First-principles data

We ran r2SCAN on monoclinic Ni$_4$Pd$_3$Pt$_2$ [C2/m, #12] and found that its sizes of spin moments (with spin-orbit coupling, Ni) is 1.04 μB, its sizes of spin moments (with spin-orbit coupling, Pd) is 0.31 μB, its sizes of spin moments (with spin-orbit coupling, Pt) is 0.40 μB and its net spin moment (with spin-orbit coupling) is 5.50 μB per formula unit.